SnSi₃ (No. 51), +4.5% uniaxial strain along [010], other dimensions held / PBE / axial stress under uniaxial loading (tensile positive) 4.603 GPa
LaYAl₂O₆ (No. 155), +3.6% uniaxial strain along [11-20] / PET-MAD-S 1.6+D3(BJ) (machine-learned potential) / axial stress under uniaxial loading (tensile positive) 10.57 GPa
W₃MoO₁₂ (No. 107), -2.4% uniaxial strain along [110], other dimensions held / r2SCAN / axial stress under uniaxial loading (tensile positive) -8.458 GPa
stannite-type Cu₂CdSiTe₄, +0.8% uniaxial strain along [110] / PBEsol (remark: doubtful) / axial stress under uniaxial loading (tensile positive) 0.463 GPa
Ge₂Si (No. 31), -1.5% uniaxial strain along [001] / LDA / axial stress under uniaxial loading (tensile positive) -1.573 GPa
BiSbTe₃ (No. 10), +3% uniaxial strain along [010] / vdW-DF-cx / axial stress under uniaxial loading (tensile positive) 1.296 GPa
R-Nb2O5 (C2/m), +1.5% uniaxial strain along [010], other dimensions held / PBEsol / axial stress under uniaxial loading (tensile positive) 4.623 GPa
W₂MoO₉ (No. 164), +3% uniaxial strain along [0001], other dimensions held / r2SCAN / axial stress under uniaxial loading (tensile positive) 9.843 GPa
Ge₂BiGaTe₅ (No. 156), +2% uniaxial strain along [1-100] / rev-vdW-DF2 / axial stress under uniaxial loading (tensile positive) 0.476 GPa
Pt3Cu (Pmmm), +2.4% uniaxial strain along [001], other dimensions held / PBE (remark: doubtful) / axial stress under uniaxial loading (tensile positive) 6.865 GPa
CdNi3O4 (Pm-3m), -0.5% uniaxial strain along [111] / PBEsol / axial stress under uniaxial loading (tensile positive) -0.471 GPa
CuHfN₂ (No. 156), -4.5% uniaxial strain along [0001], other dimensions held / LDA (remark: doubtful) / axial stress under uniaxial loading (tensile positive) -19.10 GPa
Sn2CSi5 (Cmm2), -1% uniaxial strain along [100] / PBEsol / axial stress under uniaxial loading (tensile positive) -0.982 GPa
Cs₂SnGeI₆ (No. 83), -1% uniaxial strain along [001] / PBE / axial stress under uniaxial loading (tensile positive) -0.312 GPa
RuCuAl₄ (No. 11), +1.5% uniaxial strain along [001] / PBEsol (remark: doubtful) / axial stress under uniaxial loading (tensile positive) 2.148 GPa
stannite Cu2HgSiTe4 (I-42m), +1.5% uniaxial strain along [110] / PBE (remark: doubtful) / axial stress under uniaxial loading (tensile positive) 0.808 GPa